[LDA] hexagonal ordered W0.5Mo0.5PI (space group #187): DOS within ~0.2 eV of EF = 0.554 states/eV per atom
[GGA-PBE] tetragonal KCuNbN2 (space group #115): DOS within ~0.2 eV of EF = 0.512 states/eV per atom
[r2SCAN+rVV10] orthorhombic FeCoNi (space group #44), (001)-plane biaxial strain: +3%: DOS within ~0.2 eV of EF = 0.954 states/eV per atom, average vF = 2.901 10⁵ m/s, spin polarization near the Fermi level = -70.98 %, largest on-site spin moment = 2.944 μ_B
[GGA-PBEsol] orthorhombic Hf2TiN3 (space group #71), under biaxial strain of +1.6% in the (001) plane, other dimensions fixed: DOS within ~0.2 eV of EF = 0.394 states/eV per atom
[GGA-PBE] CdTi4P4S (space group I4/mmm), at 16 GPa: DOS within ~0.2 eV of EF = 0.574 states/eV per atom
[GGA-PBEsol] tetragonal K2ZrMoSe6 (space group #123), under 6 GPa: DOS within ~0.2 eV of EF = 0.667 states/eV per atom
[rSCAN] monoclinic ordered Ge0.5Sn1.5C3 (space group #8): DOS within ~0.2 eV of EF = 0.226 states/eV per atom
[GGA-PBEsol] Ta2Nb2VC5 (space group Imm2): DOS within ~0.2 eV of EF = 0.410 states/eV per atom
[PBE+U] cubic perovskite monostrontium ruthenate (remark: not the ground state): DOS within ~0.2 eV of EF = 0.403 states/eV per atom, spin polarization near the Fermi level = -9.63 %, largest on-site spin moment = 1.441 μ_B; vs experiment: SrRuO3 (perovskite, Pnma): ordered moment = 1.4 μB (for Ru, neutron diffraction)
[GGA-PBE] hexagonal VNb2CN2 (space group #187), at the lattice parameters of TaNb2CN2: DOS within ~0.2 eV of EF = 0.478 states/eV per atom
[LAK] B2 NiMn (space group Pm-3m): DOS within ~0.2 eV of EF = 0.337 states/eV per atom, average vF = 6.011 10⁵ m/s, spin polarization near the Fermi level = -11.12 %, largest on-site spin moment = 3.935 μ_B
[GGA-PBE] Ta2VMn (space group P2/m): DOS within ~0.2 eV of EF = 0.999 states/eV per atom, average vF = 3.707 10⁵ m/s, polycrystalline shear modulus in the Voigt-Reuss-Hill approximation = 74.23 GPa, VRH-averaged elastic modulus E = 198.3 GPa, Poisson's ratio νH in the Hill approximation = 0.336, longitudinal acoustic velocity (polycrystalline average) = 4.863 km/s